DFT results

| formula | space group | functional | remark | energy of mixing from Ca4MgS5 and Ca4MgTe5 in the Immm structure [meV/atom] |
|---|---|---|---|---|
| Ca4MgTe3S2 | Imm2, No. 44 | optB88-vdW | doubtful: the cell and its end members may not have kept one structure | 59.66 |
| Ca4MgTe4S | Immm | HSE06 | doubtful: it includes the strain energy of another functional's geometry | 32.51 |